First-principles data

| compound | space group | functional | remark | elastic Debye temperature [K] |
|---|---|---|---|---|
| MgLa2O4 | No. 64 | PBEsol | - | 476.5 |
| InB4P2As3 | Imm2 | GFN1-xTB (tight binding) | doubtful: it relaxed to a cell whose proportions differ from the given one's by over 8% | 531.3 |